Calculated properties

Task: estimate the WC result for a (001) slab of NiCuAl [No. 63] (9.5 Å slab).
Answer: density of states within about 0.2 eV of the Fermi level 0.434 states/eV per atom